Calculated properties

polar o-phase (Pca21) HfO2 (011) film with 8 layers of metal ions and vacuum on both sides, bulk P along [001], 1 surface oxygen per face per 37 Å² cell replaced, each by 2 chlorine atoms | r2SCAN+rVV10 (remark: not checked against measurements; it may have no barrier to the lower form; only metastable) | mean bond length of Cl bound to 1 cation (at the polarization's positive face) 2.36 Å | mean Bader charge of Cl bound to 1 cation (at the polarization's positive face) -0.64 e | mean bond length of Cl bound to 2 cations (at the polarization's positive face) 2.67 Å | mean Bader charge of Cl bound to 2 cations (at the polarization's positive face) -0.70 e | mean bond length of O bound to 3 cations (at the polarization's positive face) 2.08 Å | mean Bader charge of O bound to 3 cations (at the polarization's positive face) -1.28 e